CaCdPt5Zn5 (P3m1, #156) by MACE-MPA-0 (machine-learned potential) -> cell volume per atom 18 Å^3/atom